According to CCSD(T)//ωB97X-D3(BJ), the gas-phase ion-pair formation e⁻ + Hf(MeCp)Me → HfMe⁺ + MeCp⁻ + e⁻ (remark: not checked against measurements) has a thermochemical threshold energy at 0 K of 9.11 eV.
At the DD-PBE0 on HSE06 geometries level, an iridium dopant on an indium site in c-indium sesquioxide (charge +3, spin 3/2, on the In site with 6 O at a mean 2.18 Å, about S6 symmetry, nucleus: Ir with 6 O at 1.93 Å, part of the defect and with the most spin) shows a net spin on the atom (in its Voronoi cell) of 1.632 electrons.
At the r2SCAN+rVV10//rev-vdW-DF2 level, MoCp2Cl2 adsorbed on Mo(110) precovered with 9.1 NH per nm² (in-plane cell area 1.75 nm²) (remark: the same calculation in rev-vdW-DF2 missed its lab check on clean surfaces; the layer rearranges into a higher form than its reference, and a lower one may exist; an adsorbed state may be short-lived; it may split as it lands; the layer has a lower arrangement that the search missed; it binds differently on the clean surface) shows a change in adsorption energy from the clean surface (positive if weaker) of 1.68 eV.
At the rev-vdW-DF2 level, the reaction Ni(EtCp)2* → Ni(cyclo[C(CHCH3)CHCHCHCH])(EtCp)* + H* on Ni/Si-terminated NiSi(111) precovered with 2.6 H per nm² (1.54 nm² cell) (remark: this method missed its lab check on clean surfaces' barriers; any barrier to entering the layer is left out) shows an energy of the transition state relative to the gas-phase reactant of -0.85 eV.